a-As₄₃Te₃₂Se₂₅ / r2SCAN+rVV10 (remark: a learned potential made the glass; this method failed its lab check; its conductivities tend to be low) / thermal conductivity (Allen-Feldman, 600 K): 0.133 W/(m·K)
amorphous 55.9SiO₂-36.6GeO₂-7.5Al₂O₃ (mol%) / r2SCAN with HSE06's shift (remark: a learned potential made the glass) / calculated Tauc gap: 5.448 eV / n(633 nm): 1.544
amorphous Sn63Ga27W10 oxide / r2SCAN+rVV10 (remark: a learned potential made the glass) / minimum thermal conductivity κ_min at room temperature from the Cahill model: 0.95 W/(m·K) / glass-limit thermal conductivity from Cahill's formula for T ≫ Θ_D: 1.1 W/(m·K) / longitudinal acoustic velocity: 5.00 km s⁻¹ / transverse sound velocity: 2.68 km s⁻¹
amorphous 69.3ZnO·30.7In₂O₃ / r2SCAN+rVV10 (remark: a learned potential made the glass) / mass density (ρ): 6.319 g/cm3 / Young's modulus E: 103.258 GPa / average cation coordination number: 4.826 / average bond distance: 2.079 Å / energy of formation: -1.660 eV atom⁻¹